{"formula": "[Pd(C₂H₄NO₂)(OH)(H₂O)] (solvent: water)", "case": "square planar, singlet, ligand bound by 1 amine N and 1 carboxyl O; ligand, in any protonation state: glycinate", "xc": "ωB97M-V/SMD//B3LYP-D4 with no outer waters", "intrinsic atomic orbital charge on Pd [e]": 0.93, "intrinsic atomic orbital charge on the glycinate ligand [e]": -0.45, "intrinsic atomic orbital charge on the water ligand [e]": 0.16, "intrinsic atomic orbital charge on the hydroxide ligand [e]": -0.64, "intrinsic atomic orbital charge on the most positive H [e]": 0.443}
{"formula": "[PdBr(H₂O)₃]⁺ in aqueous solution", "case": "four-coordinate square planar, total spin 0", "xc": "ωB97M-V/SMD//B3LYP-D4 with no outer waters", "intrinsic atomic orbital charge on Pd [e]": 0.92, "intrinsic atomic orbital charge on the Br ligand [e]": -0.51, "mean intrinsic atomic orbital charge per water ligand [e]": 0.20, "intrinsic atomic orbital charge on the most positive H [e]": 0.454}